{"compound": "As₃Al₅N₇P", "space_group": "P3m1", "method": "r²SCAN", "volume [Å³ per atom]": 14.3}
{"compound": "TaBaO₃", "space_group": "Pm3̄m", "method": "revTPSS", "calculated band gap [eV]": 0.00}
{"compound": "GeS₂", "space_group": "I4̄2d", "system": "+3% uniaxial deformation along [001], cell otherwise fixed", "method": "HSE06", "mean distance to the nearest neighbour [Å]": 2.232, "shortest distance from S to its first shell of neighbours [Å]": 2.232, "longest distance from S to its first shell of neighbours [Å]": 2.232}
{"compound": "CO₂", "space_group": "Fm3̄m", "method": "r²SCAN", "density of states within about 0.2 eV of the Fermi level [states/eV per atom]": 0.629, "mean Fermi velocity [10⁵ m/s]": 4.115}
{"compound": "C₄H₆N₄O₃S₂", "space_group": "P1̄", "system": "under biaxial strain of -1.5% in the (100) plane, other dimensions fixed", "method": "r2SCAN+D3(BJ)", "calculated smallest direct gap [eV]": 3.626}
{"compound": "Ni₂MnAs", "space_group": "P4/mmm", "method": "PBEsol+DMFT", "calculated band gap [eV]": 0.00}
{"compound": "NbPbS₃", "space_group": "Pm3̄m", "method": "r2SCAN+SOC", "density of states within about 0.2 eV of the Fermi level [states/eV per atom]": 0.501}
{"compound": "FeCo2Rh", "space_group": "Pmm2", "method": "RPA@PBEsol", "remark": "not the ground state; doubtful: it includes the strain energy of another functional's geometry", "energy relative to the I-4m2 structure [meV/atom]": -17.32}
{"compound": "AlInCu₂O₄", "space_group": "P2/m", "method": "PBEsol", "remark": "without LO-TO splitting", "top optical phonon [cm⁻¹]": 702}
{"compound": "CuCoSnSe4", "space_group": "Imma", "method": "HSE06", "calculated smallest direct gap [eV]": 0.634}
{"compound": "Co₂Pt₃Mo₃", "space_group": "Pmm2", "system": "+3% shear, axes [001] and [100]", "method": "rMS-RPBEl", "density of states within about 0.2 eV of the Fermi level [states/eV per atom]": 0.801, "spin polarisation near the Fermi level [%]": -15.35, "largest spin moment on one atom [μB]": 1.706}
{"compound": "In₂AuAg₃Ba₃", "space_group": "Cm", "system": "biaxially strained by -1% in the (100) plane", "method": "MVS", "density of states within about 0.2 eV of the Fermi level [states/eV per atom]": 0.676}